Computed values

Compound, Symmetry, Theory, Remark, Formation energy [eV per atom]
Ta2Ir, I4/mmm, PET-MAD-S 1.6 (machine-learned potential), -, -0.41
Lu6AlGaN2, Fm-3m, DFT-r2SCAN, -, -1.10
ZrTiNi4Si4, Cmmm, SCAN, -, -0.76
Ta3VMo2, P4/mmm, MACE-MPA-0 (machine-learned potential), -, -0.13
BeAg2SnS4, I-4, DFT-r2SCAN, -, -0.57
Mg3Mn2HgTe6, P3m1, DFT-HSE06, not the ground state, -0.81
MgCuAl, P-62m, DFT-PBEsol, -, -0.13
Ba3SrN4I2, P1, DFT-HSE06, -, -1.01
In2Ga2S2TeSe, Pm, DFT (LDA), -, -0.46
HfRu2As2, I4/mmm, DFT-r2SCAN, -, -0.37
CdSnPAs, Cc, SevenNet-0 (machine-learned potential), -, -0.13
Ca2PdCuP2, P-6m2, SCAN, -, -1.06